Calculated properties

Ta₂NiSi₂ (C2/m, no. 12) by GGA-PBEsol -> density of states within about 0.4 eV of the Fermi level 0.291 states/eV per atom, shear modulus (Hill average) 139.1 GPa, Young's modulus (Hill average) 347.4 GPa, Poisson's ratio (Hill average) 0.249, longitudinal speed of sound in a polycrystal 6.031 km/s, transverse speed of sound in a polycrystal 3.485 km/s
RuB2 (Pmmn), (100) surface, 18.5 Å film by r²SCAN -> surface energy 2.70 J/m²
Ba₅ZnIn₂, (010) slab, approximately 7 Å thick, indexed in the unit cell of the ordered structure by optB88-vdW -> density of states within about 0.2 eV of the Fermi level 0.817 states/eV per atom
Sr₂MgSb₂ (Cmc2₁, no. 36), (100)-oriented surface, thickness t = 4.7 Å by SCAN+rVV10 -> calculated smallest direct gap 0.738 eV
CsPtF₆, (112̄0) slab, around 8 Å in thickness, indices relative to the ordered structure's axes, outermost F exchanged for Cl by LDA -> density of states within about 0.2 eV of the Fermi level 0.741 states/eV per atom
Fr₃As (P6₃/mmc, no. 194), neutral interstitial H, 24-atom supercell, referenced to the pure elements by GGA-PBEsol -> formation energy 0.22 eV
Rh₂Al₅ (P6₃/mmc, no. 194) by HSE12s -> density of states within about 0.4 eV of the Fermi level 0.122 states/eV per atom
SrZrGe₂O₇ (C2, no. 5) by DD-RSH-CAM -> calculated widest gap near the Fermi level 7.766 eV, calculated gap between filled and empty levels 7.766 eV